Simulation summary

Crystal  Symmetry  System  Method  Remark  E_f [eV]
YCoGe  P4/nmm  neutral Y vacancy, 24-atom cell, from the pure elements  r²SCAN  -  3.2
Pb5SnTe6  P2/m  neutral Pb vacancy (site 2 of 3), 24-atom cell, from the pure elements  r²SCAN  -  2.0
In4Ga3AlP8  Pm  neutral Ga vacancy (site 2 of 3), 32-atom cell, from the pure elements  r2SCAN+D3(BJ)-ATM  -  4.6
Sc5Si2Te  Fmmm  neutral Si-on-Te antisite, 32-atom cell, from the pure elements  MS1  doubtful: it includes the strain energy of another functional's geometry  0.7